DFT results

formula	case	functional	highest force resisting the escape of Cu from the surface [eV/Å]	upward displacement of the Cu atom at maximum force [Å]	ejection angle from the surface normal as the Cu clears the surface [degrees]	E_kin,∥(Cu) on clearing the surface [eV]	total kinetic energy of the slab atoms at the moment the Cu comes clear [eV]	displacement of the most displaced slab atom as the copper atom clears the surface [Å]
clean Cu(111) + 13.7 O/nm²	recoil ejection of Cu from the surface, kick along the outward normal to the Cu atom, which has 4 Cu-Cu and 2 Cu-O bonds to the surface and lies 0.93 Å below the highest atom, 0.66 nm² cell at 0 K, one trajectory after a recoil of 7.974 eV	r2SCAN molecular dynamics	2.73	0.50	40	0.61	0.79	0.59